[Boltzmann equation in r2SCAN, with W's mass set to 27] Al₆WO₁₂ (No. 148), temperature: 300, mass of: W, mass: 27.0: relative coherence contribution to the lattice thermal conductivity at 300 K (BTE, r2SCAN, one element's mass changed) = 14.10 %, r2SCAN BTE 4ph share of heat-carrying phonon scattering at T = 300 K with mass substitution on one element = 3.9 %, Λ50 at 300 K (phonon BTE, r2SCAN, mass of one element changed) = 23.8 nm, BTE-calculated LTC along the a axis at 300 K using r2SCAN with one element assigned a different mass = 8.69 W/(m K), κl,b (300 K, BTE, r2SCAN, mass substitution on one element) = 8.69 W/(m K), lattice thermal conductivity along the c axis at 300 K (BTE, r2SCAN, one element's mass modified) = 10.01 W/(m K)
[r2SCAN+rVV10] CrSiS₃ (No. 2): net magnetization = 0.0 Bohr magnetons per atom
[r2SCAN+rVV10] Mn2TeS (Pmn21): theoretical density = 4.45 g/cm3, formation energy ΔEcp relative to the most competing phases = 70 meV atom⁻¹, cohesive energy per atom = 3.89 eV atom⁻¹
[r2SCAN+rVV10] BeTe (P42/mnm): theoretical density = 4.83 g/cm3, formation energy ΔEcp relative to the most competing phases = 77 meV atom⁻¹, cohesive energy per atom = 3.58 eV atom⁻¹; vs observed: BeTe (F-43m): cohesive energy 3.43 eV per atom (heats of formation); BeTe (zincblende, F-43m): density 5.09 g/cm³ (calculated density)
[r2SCAN] skutterudite NiP₃: compression modulus = 127 GPa
[r2SCAN+U] CaCo₅O₁₀ (No. 9): enthalpy of formation = -1.3 eV atom⁻¹
[r2SCAN] Ti3Mn2NiSb3 (Imm2): largest atomic magnetic moment = 2.76 Bohr magnetons, μ0M = 0.20 T, magnitude of the spin polarization at the Fermi level = 72 %, min(E_non-FM) − EFM = 39 meV per magnetic atom
[r2SCANh] GeIrS₂ (No. 14): net magnetization = 0.0 Bohr magnetons per atom
[r2SCAN+rVV10] NaSi3As3 (Cmc21): theoretical density = 3.34 g/cm3, formation energy ΔEcp relative to the most competing phases = 11 meV atom⁻¹, cohesive energy per atom = 3.79 eV atom⁻¹
[r2SCAN+rVV10] In₄GeAs₃ (No. 121): theoretical density = 5.56 g/cm3, formation energy ΔEcp relative to the most competing phases = 92 meV atom⁻¹, cohesive energy per atom = 3.16 eV atom⁻¹, density of states at the Fermi energy = 0.41 per eV per atom
[r2SCAN] Ta5Ga3C (P63/mcm), (21-30) surface: workfunction = 4.7 eV
[r2SCAN+rVV10] LiIn₂GaAs₂Se₂ (114) surface (No. 115): E_surf = 0.6 J m⁻²
[DD-r2SCANH with spin-orbit coupling] TiSnO₄ (No. 35): computed band-gap energy = 4.2 eV
[r2SCAN+U] Cu₅ZnPt₂O₈ (No. 65): compression modulus = 170 GPa
[r2SCAN] Ra8Hg4Sn3Bi (P4/mmm): shear modulus μ = 15 GPa, Young's modulus = 38 GPa
[PBEsol, with HSE06's band energies] Rb₂Sn₂S₃ (No. 199): momentum relaxation time τm for holes = 19 fs, hole mobility along the highest-mobility axis (full matrix elements) = 68 cm² V⁻¹ s⁻¹, magnitude of the Seebeck coefficient at a hole concentration of 10¹⁸ cm⁻³ in that model = 350 uV/K, valence-band DOS mass m*_DOS based on HSE06 band energies = 0.45 m_e, electron mobility weighted by the density-of-states effective mass to the power 3/2 = 32 cm² V⁻¹ s⁻¹, p-type weighted mobility μp(md*/m0)^(3/2) = 21 cm² V⁻¹ s⁻¹
[r2SCAN] Na₂Pt₃Sb (01-12) surface (No. 166): E_surf = 0.9 J m⁻²
[r2SCAN] HfCu (110) surface (No. 129): workfunction = 4.3 eV
[r2SCAN+D4] Ti₃Se₄ (No. 176) (remark: the magnetic order is undecided): net magnetization = 0.0 Bohr magnetons per atom
[HSE06] TlCuCd₂Sb₂S₆ (No. 121): computed band-gap energy = 2.2 eV
[r2SCAN] Tc₅Si₃ (100) surface (No. 140): workfunction = 4.5 eV
[r2SCAN+rVV10] Ca₂HgSe₃ (No. 164): enthalpy of formation = -1.5 eV atom⁻¹
[r2SCAN+U] post-perovskite Fe₂O₃: computed band-gap energy = 1.6 eV; vs observed: Fe2O3 (phase not stated): band gap 2.2 eV (bulk)
[r2SCAN+U] Mg₄VO₅ (No. 166): compression modulus = 170 GPa
[r2SCAN] Cu3Hg2Ga3Ge4Te16 (P-4): shear modulus μ = 17 GPa, Young's modulus = 44 GPa
[r2SCAN] Gd₂Mn₂Ni₅Cu₃ (No. 10): largest atomic magnetic moment = 7.16 Bohr magnetons, μ0M = 0.39 T, magnitude of the spin polarization at the Fermi level = 40 %, min(E_non-FM) − EFM = -80 meV per magnetic atom
[HSE06+D3] NbReS4 (Pmma): net magnetization = 0.0 Bohr magnetons per atom
[strained cells' stresses (r2SCAN)] In₁₈O₁₉ (No. 44), temperature: 900, bands: hse06, carriers: electrons, doping: 19: longitudinal modulus used as AMSET input = 124 GPa
[r2SCAN] Pd₂In₂Ga (02-21) surface (No. 164): workfunction = 4.3 eV
[r2SCAN] Ti₂Mo₂C₃ (101) surface (No. 12): E_surf = 2.2 J m⁻²
[HSE06] AlF₃ (No. 63): computed band-gap energy = 10.3 eV; vs observed: AlF3 (R-3c): band gap 11.0 eV (approximate value)
[r2SCAN] BiCuS (No. 1): enthalpy of formation = -0.2 eV atom⁻¹